Computed values

| compound | system | functional | Al mean bond length (domain interior) [Å] | d_mean(Al) at the domain wall [Å] | mean bond length l_av of Al at the top of the barrier to domain-wall motion [Å] |
|---|---|---|---|---|---|
| 180° domain wall on the (11-20) plane in wurtzite AlN | inversion domain boundary of armchair type, -4% equibiaxial strain ⊥ c | r²SCAN+rVV10 | 1.851 | 1.840 | 1.835 |